{"formula": "LiNbO3", "sg": "R3c", "case": "LiNbO3-type structure, in uniaxial strain normal to (10-10), lateral lattice held", "xc": "HSE06 on r²SCAN geometries", "remark": "not checked against measurements; the functionals may not fail in the same way", "estimated ideal uniaxial strength with fixed lateral dimensions (stress at the r2SCAN peak strain) [GPa]": 8.77}